Crystal	Space group	Theory	Result
Ag4InLa2Zn3	P-4m2, tetragonal	r2SCAN meta-GGA	zinc 3d occupation number per atom 10; Zn 3d-band center vs. E_F (occupied states) -7.39 eV; indium 5s occupation number per atom 1.4; In 5s-band center vs. E_F (occupied states) -5.63 eV; indium 5p occupation number per atom 2.8; In 5p-band center vs. E_F (occupied states) -2.46 eV
AcF8InNa2	P2/m, monoclinic	r2SCAN meta-GGA	indium 5s occupation number per atom 0.5; occupied In 5s band center relative to the valence band maximum -4.05 eV; indium 5p occupation number per atom 0.5; occupied In 5p band center relative to the valence band maximum -2.57 eV; actinium 6d occupation number per atom 0.8; occupied Ac 6d band center relative to the valence band maximum -2.31 eV
CuMgPd2	I4/mmm, tetragonal	r2SCAN meta-GGA	palladium 4d occupation number per atom 9.6; Pd 4d-band center vs. E_F (occupied states) -3.12 eV; copper 3d occupation number per atom 9.8; Cu 3d-band center vs. E_F (occupied states) -2.34 eV
Ge3Mg2Y2	C2/m, monoclinic	r2SCAN meta-GGA	yttrium 4d occupation number per atom 2.0; Y 4d-band center vs. E_F (occupied states) -2.08 eV; germanium 4s occupation number per atom 1.5; Ge 4s-band center vs. E_F (occupied states) -8.16 eV; germanium 4p occupation number per atom 3.6; Ge 4p-band center vs. E_F (occupied states) -1.88 eV
YPd3Zn2	P6/mmm	r2SCAN meta-GGA	yttrium 4d occupation number per atom 1.9; Y 4d-band center vs. E_F (occupied states) -2.68 eV; palladium 4d occupation number per atom 9.5; Pd 4d-band center vs. E_F (occupied states) -3.23 eV; zinc 3d occupation number per atom 10; Zn 3d-band center vs. E_F (occupied states) -7.44 eV
Ag2Cl6MnNa2	C2/m, monoclinic	r²SCAN+U+rVV10	silver 4d occupation number per atom 9.9; occupied Ag 4d band center relative to the valence band maximum -1.77 eV; manganese 3d occupation number per atom 5.2; occupied Mn 3d band center relative to the valence band maximum -3.24 eV; chlorine 3p occupation number per atom 5.7; occupied Cl 3p band center relative to the valence band maximum -2.81 eV
ClGd3S8Si2	C2/c, monoclinic	r2SCAN meta-GGA	chlorine 3p occupation number per atom 5.5; occupied Cl 3p band center relative to the valence band maximum -1.81 eV
AgSe4Sn2	I-4, tetragonal	r²SCAN+rVV10	silver 4d occupation number per atom 9.8; Ag 4d-band center vs. E_F (occupied states) -4.16 eV; tin 5s occupation number per atom 1.5; Sn 5s-band center vs. E_F (occupied states) -7.95 eV; tin 5p occupation number per atom 2.0; selenium 4p occupation number per atom 4.5